Computed values

| formula | space group | method | energy spacing of the two uppermost valence bands [eV] |
|---|---|---|---|
| K$_{2}$GeSe$_{2}$S | P-1 | r2SCAN+rVV10 | 0.00 |
| Tl$_{2}$GeCl$_{4}$F$_{2}$ | C2/m | r2SCAN+rVV10 | 0.14 |
| CuNb$_{13}$O$_{33}$ | C2/m | r2SCAN | 0.06 |
| Ta2O5 | Pmmn | r2SCAN | 0.00 |